| Crystal | System | Theory | Remark | Result |
|---|---|---|---|---|
| a-SiO$_{2}$ (4.1 OH/nm²) | etch step (*O)SiF3 + HBr(g) → *OH + SiBrF3(g) (HBr breaking the last Si-O back bond; once the site has reacted with 2 HF), Si center with bond distances of 1.56, 1.57 and 1.57 Å to F and 1.60 Å to O before reaction, 1.60 Å bond cleaved, 1.45 nm² simulation cell | r2SCAN+rVV10 | one patch of a glass that a learned potential made; one site of one small amorphous model; the surface is metastable, as it has a lower form | highest occupied orbital energy ε$_{HOMO}$ of the slab relative to E$_{vac}$ (post-step, any volatile product removed) -7.96 eV; bottom of the slab's unoccupied states relative to vacuum at the end of the step, with any evolved gas removed -1.71 eV; change in supercell dipole along the outward surface normal, from the pre-reaction surface to the post-reaction surface free of gaseous products 0.05 e Å |
| initially unpassivated, dimerized silicon (100) in the buckled p(2×2) structure, after taking up 3.4 HCl per nm² by adsorption | surface area of 1.18 nm² per cell | r2SCAN+rVV10 | this method missed its lab check on level shifts | slab VBM vs. vacuum -5.89 eV; lowest empty electronic level of the slab, measured from vacuum -4.50 eV |